Cl at the asymmetric 82° grain boundary (-1 3 -2)/(-1 0 1) in C54 TiSi2, lowest arrangement found, 4.97 solute atoms per nm², with a the shortest axis and c the longest | RPBE (remark: not checked against measurements; the solute changed the boundary's structure; a lower structure may exist) | mean E_seg per solute atom (vs. most stable site in bulk TiSi2, negative = bound) -3.74 eV